Calculated properties

| Crystal | Symmetry | System | Functional | Remark | Principal ⁸⁹Y hyperfine value (smallest in size) [MHz] | Principal ⁸⁹Y hyperfine value (middle in size) [MHz] | Principal ⁸⁹Y hyperfine value (largest in size) [MHz] |
|---|---|---|---|---|---|---|---|
| cubic yttrium oxide | Ia-3 | calcium substituting for yttrium, charge 0, spin 1/2, on the Y site with 6 O at a mean 2.28 Å, about C1 symmetry, nucleus: Y with 6 O at 2.22 to 2.31 Å, 2.3 Å from the atom with the most spin | HSE06 hybrid DFT | a lower, rearranged state exists; the isotropic part lacks core polarization | 6.95 | 7.61 | 7.97 |